Calculated properties

- Hg2BrI (space group P42cm, #101), keeping the Au2BrI lattice: MS-B86bl average DOS within approximately ±0.2 eV of the Fermi level 0.947 states/eV per atom
- Cs2CdCl3I (space group I4mm, #107): r²SCAN lowest optical phonon frequency at Γ (imaginary shown as negative) 35.46 cm^-1, orientationally averaged electronic relative permittivity εr,∞ 2.923, long-wavelength refractive index n∞ averaged over polarisation directions 1.710, refractive index difference ne − no -0.003
- In3Al2AsSb4 (space group R3m, #160), biaxially strained by -1% in the (0001) plane: SevenNet-l3i5 (machine-learned potential) E_strain 1.531 meV per atom, mean in-plane normal stress in the tension-positive convention -0.759 GPa
- chalcopyrite MgSiP2: r²SCAN Hill-averaged shear modulus GH 38.43 GPa, Hill-averaged Young's modulus 99.38 GPa, elastic modulus C11 130.7 GPa, elastic modulus C12 54.83 GPa, elastic modulus C13 66.87 GPa, elastic modulus C33 90.00 GPa
- FeTaF6 (space group Fm-3m, #225), +1% [001] uniaxial strain: TM net magnetization 0.38 μB per atom
- Hf2SnS2Se4 (space group P3m1, #156), +1% [11-20] uniaxial strain: HSE06+D3(BJ) volume per atom 23.2 A^3/atom
- Cs2NaFeCl6 double perovskite, sheared by +0.75% between the [001] and [110] axes: mBEEF net magnetization 0.50 μB per atom
- Zr2CuAs4 (space group P-4m2, #115): HSE06 formation energy -0.83 eV per atom
- ThCr2Si2-type LaCo2P2: AM05 volume per atom 15.4 A^3/atom
- Rb2CdZnSb2 (space group P-6m2, #187): HSE06 formation energy -0.45 eV per atom
- Rb2TeBr3Cl3 (space group Cm, #8): PBEsol volume per atom 32.3 A^3/atom
- Mg3Ag2Zn (space group Cmmm): r²SCAN volume per atom 17.8 A^3/atom
- Tl3IBr2 (space group Immm, #71): BEEF-vdW lowest optical phonon frequency at Γ (imaginary shown as negative) 21.37 cm^-1
- MnAl5 (space group P-62m, #189): PBEsol lowest optical phonon frequency at Γ (imaginary shown as negative) 168.1 cm^-1
- In3AlP3As (space group Cm, #8): PBEsol (remark: without LO-TO splitting) ω_max(Γ) 409 cm^-1
- La4SeO (space group Cm, #8): HSE06 calculated band gap Eg 0.00 eV
- RbAuSeO2 (space group C2/c, #15): PBEsol (remark: without LO-TO splitting) ω_max(Γ) 638 cm^-1
- spinel Ni2GeO4, biaxially strained by -2% in the (001) plane: HSE06 lowest optical phonon frequency at Γ (imaginary shown as negative) 164.1 cm^-1
- ZrInZn2 (space group I-4m2, #119): HSE06 Debye characteristic temperature from elastic data 250.1 K
- PbIn4P4Se (space group R3m), on the lattice of CdIn4P4Se: LDA calculated minimum direct band gap 0.581 eV
- SnS2 (space group Pa-3, #205): HSE06 mass per unit volume 3.834 g/cm3, average nearest-neighbor distance 2.360 angstrom, lattice constant a 6.817 angstrom, average distance from Sn to its 6 nearest neighbors 2.935 angstrom; vs measured: SnS2 (P-3m1): density = 4.47 g/cm³
- MgZn5Se6 (space group P3m1, #156): HSE06 calculated band gap Eg 2.55 eV
- MgTiIrIn (space group F-43m, #216): r²SCAN lowest optical phonon frequency at Γ (imaginary shown as negative) 140.6 cm^-1
- MgCu2SiSeTe3 (space group Cm), +2.25% biaxial strain in the (001) plane, other dimensions held: BLYP E_strain 7.791 meV per atom, mean in-plane normal stress in the tension-positive convention 1.877 GPa